DFT results

| Formula | System | Functional | Remark | (+1/-1) transition level below the conduction band minimum (most stable site for each charge state, hydride only for charge -1) [eV] | EC − ε(+1/-1) with each charge state at its lowest-energy site [eV] |
|---|---|---|---|---|---|
| interstitial H in loosely packed, low-density amorphous InGaZnO4 (5.24 g/cm³) | 168-atom sample no. 6 | HSE06 (relaxed in HSE06) | a learned potential made the glass; not checked against measurements; the RPA puts such levels lower in energy; corrected for the glass's own relaxation | -0.50 | -0.25 |